ordered AlP0.2Sb0.8 (I-4, no. 82), biaxial ε∥ = +1.2%, (001) plane
functional: DFT-PBEsol
lowest optical phonon at the zone centre (negative if imaginary): 80.35 cm⁻¹
mean lattice thermal conductivity at 300 K: 24.03 W/(m K)
lattice thermal conductivity across the c axis at 300 K: 24.27 W/(m K)
lattice thermal conductivity along the c axis at 300 K: 23.56 W/(m K)
mean lattice thermal conductivity at 300 K with a single isotope of each element: 24.40 W/(m K)

Al4NAs2P (I-4, no. 82)
functional: PET-OMAD-S (machine-learned potential)
lowest optical phonon at the zone centre (negative if imaginary): 99.03 cm⁻¹

In2AlAs3 (P63mc)
functional: DFT-PBEsol
remark: without LO-TO splitting
top optical phonon: 357 cm-1

CrAu5 (C2/m, no. 12)
functional: DFT-PBEsol
remark: not the ground state
calculated band gap: 0.00 eV

Pb6ZnS2Se5 (R3m)
functional: DFT-HSE06
calculated band gap: 1.33 eV

Ba2AuCu (R3m, no. 160), +2.4% uniaxial deformation along [1-100]
functional: optB88-vdW
lowest optical phonon at the zone centre (negative if imaginary): 50.45 cm⁻¹

Cu3Au2Sn (C2/m), -3% biaxial strain in the (010) plane
functional: DFT-r2SCAN
volume: 15.5 Å³/atom

Mg2As2S4BrCl (Cm)
functional: vdW-DF3-opt1
calculated smallest direct gap: 1.662 eV